Simulation summary

1. (101) surface of α-cristobalite SiO2 with 4.9 Q³ silanols/nm², band of the antisymmetric Si-C stretch of CH3 bonded to Si (mixed with the rock of CH3 bonded to Si; skeletal bend at Si bonded to two C and two O; one mode per cell) at the reacting site after the step O-H* + SiMe3(OMe) → O-SiMe2(OMe)* + CH4, 1.6 nm² cell: DFT (PBEsol) (remark: not checked against measurements; the product may have lower forms) per-cell infrared absorption intensity for light polarized normal to the surface 11 km/mol